Calculations on an O atom (bonded to 1 In and 2 Ga; 3.49 Å from the defect) at an O vacancy (charge 0; the missing O was bonded to 3 Ga; nearest metals Ga at 1.5 Å, Ga at 1.6 Å, Ga at 2.6 Å, Ga at 3.5 Å and Zn at 3.5 Å) in a-InGaZnO (In:Ga:Zn = 1:4:1) with HSE06 on r²SCAN geometries (remark: such values missed their lab check; a learned potential made the glass) yield a ¹⁷O C_Q of 5.60 MHz.
Calculations on a surface O atom (bonded to H and 3 Zn; level with the adsorbate-free surface's top heavy atom) beside reacted HF (split into F (on Zn) and H (on O)) on bare wurtzite ZnO(10-10) surface (coverage 0.75 per nm²) with PBEsol ΔSCF on r²SCAN+rVV10 geometries (remark: its lab check passed, but had no case like this; other products may be lower) yield an O 1s core-level binding energy (CLBE, from the surface's pre-adsorption vacuum level, aligned to one measured peak) of 537.58 eV and a ΔBE(O 1s) vs. the substrate peak of 1.96 eV.
Calculations on one He atom in Si40O70 model of amorphous SiOₓ with x = 1.75 (at one cell's lowest site, centred 3.09 Å from the nearest atom of the undisturbed glass, closest contact He to O 3.10 Å, at rest) with r²SCAN+rVV10 (remark: the glass is a bond-switching model) yield a highest harmonic frequency of the guest (host atoms fixed) of 100 cm⁻¹, a 2nd highest harmonic frequency of the guest (host atoms fixed) of 70 cm⁻¹ and a rigid-host harmonic frequency ω of guest mode 3 (in descending order of frequency) of 60 cm⁻¹.
With HSE06 on r²SCAN geometries, we obtain for an In atom (bonded to 6 O; 3.69 Å from the defect) at interstitial H (charge -1; as a hydroxyl; nearest metals In at 2.7 Å, In at 2.8 Å, In at 2.9 Å, In at 3.2 Å and In at 3.7 Å) in amorphous In2O3 (remark: such values missed their lab check, which had only other elements; a learned potential made the glass; metals trap two of the electrons, and in HSE06 such forms are almost never as stable as charge +1) a C_Q (e²qQ/h) of ¹¹⁵In of -146 MHz.